First-principles data

Formula; Space group; System; Functional; Remark; Result
CaNiCN; -; (100) film, about 9 Å thick (on the ordered crystal's own axes), with Pb for the outermost Ca; r2SCAN; doubtful; average DOS within approximately ±0.2 eV of the Fermi level 0.278 states/eV per atom
tetragonal ordered Zr₀.₇₅Ti₀.₂₅Rh; P4/mmm; -; r2SCAN+SOC; -; average DOS within approximately ±0.4 eV of the Fermi level 0.994 states/eV per atom
orthorhombic perovskite SrNbO₃(100) surface; -; 11.3 Å film; PBEsol; -; vacuum work function 2.84 eV
monoclinic ZrVO₄; P2/c; neutral H interstitial, 24-atom cell, from the pure elements; r2SCAN+D3(BJ)-ATM; doubtful: it includes the strain energy of another functional's geometry; E_form 0.44 eV